GeSn2 (P-3m1); r2SCAN meta-GGA; D(E) averaged from about 0.2 eV below to about 0.2 eV above EF: 0.060 states/eV per atom
RhAl3 (Pm-3m), uniaxial ε_[111] = +2%, ε⊥ = 0; rev-vdW-DF2; D(E) averaged from about 0.2 eV below to about 0.2 eV above EF: 0.325 states/eV per atom; mean magnitude of the group velocity on the Fermi surface: 6.265 10⁵ m/s; strain energy: 3.181 meV/atom; stress along the uniaxial loading direction (positive for tension): 3.341 GPa
HfWSiPd (Pmmm), lattice fixed to that of HfWSiGe; DFT (PBEsol); D(E) averaged from about 0.2 eV below to about 0.2 eV above EF: 0.604 states/eV per atom; mean magnitude of the group velocity on the Fermi surface: 3.421 10⁵ m/s
ZrAgZnC2 (I-4m2), at 6 GPa; DFT-LDA; D(E) averaged from about 0.2 eV below to about 0.2 eV above EF: 0.407 states/eV per atom